r²SCAN+rVV10 predicts that the ligand transfer F* + Zn(C2H5)2 → C2H5* + ZnF(C2H5), which hands C2H5 to a top In atom (originally bonded to 6 F) on InF3(01-12) (1.17 nm² cell) (remark: other bonds change too; the saddle may be that of another motion) has a r(C-In) at the TS, bond formed of 3.13 Å, a r(Zn-F) at the TS, bond formed of 2.15 Å, a r(Zn-C) at the TS, bond broken of 1.96 Å, a r‡(F-In), shorter of two cleaved bonds of 2.13 Å, a F-In interatomic distance at the saddle point, longer of two bonds the reaction breaks of 2.23 Å and a lower-bound estimate of the imaginary harmonic frequency at the transition state of 97 1/cm.